DFT results

formula & case & functional & remark & E_form per atom (vs. bulk metal) [eV] \\
\hline
a 2-atom Ni cluster on α-cristobalite SiO2(101) with 2.4 OSiMe3 and 2.4 OH per nm² & lowest form found, unreacted with the surface & rev-vdW-DF2 & the same calculation in r2SCAN+rVV10 missed its lab check; an atom lies within the surface; rests on an intact structure that is metastable against reacting with the surface & 2.94 \\